Simulation summary

PBE+D3(BJ) gives a sheet of WMo3S8 (Pm) (2 layers) (remark: doubtful) an ionization potential (IP) of 5.30 eV. PET-OMat-S (machine-learned potential) gives Zr₄CrN₅ (Immm, no. 71) a cell volume per atom of 11.6 Å³/atom.